Simulation summary

According to DFT-r2SCAN, Nb2WMo8 (C2/m) has an atomic volume of 16.0 Å³/atom.
According to r²SCAN+rVV10, C14H16CdN2O6S (C2/c) has a formation energy of -0.43 eV atom⁻¹.
At the DFT-r2SCAN level, Ba2MgPt2In3 (Cm) shows a Ba 5p electron count per atom (filled states) of 6.0, a barycentre of the filled part of the Ba 5p band referenced to the Fermi energy of -13.86 eV, a Pt 5d electron count per atom (filled states) of 9.2, a barycentre of the filled part of the Pt 5d band referenced to the Fermi energy of -3.13 eV, an In 5s electron count per atom (filled states) of 1.4 and a barycentre of the filled part of the In 5s band referenced to the Fermi energy of -5.48 eV.
According to DFT-HSE06, C7H6Cl2N2S (P-1) has a theoretical lowest direct bandgap of 4.28 eV and a theoretical Eg (with SOC) of 4.17 eV.
At the DFT-r2SCAN level, In3 Mg1 Pt2 (Pmc21) shows an interband contribution to ε2 at 3 eV of 13 and an interband contribution to ε2 at 5 eV of 5.5.
According to r²SCAN+rVV10, Au1 Cl6 Cs2 Li1 (I4/mmm) has an atomic volume of 27.8 Å³/atom.
According to DFT-r2SCAN, SmPtAl (Pnma) has an avg. Bader vol. (Sm) of 18.3 Å^3, an avg. Bader vol. (Pt) of 32.8 Å^3 and an avg. Bader vol. (Al) of 9.9 Å^3.
At the DFT-HSE06 level, Ag2 Cl4 Li1 (Imma) shows a theoretical lowest direct bandgap of 0.88 eV.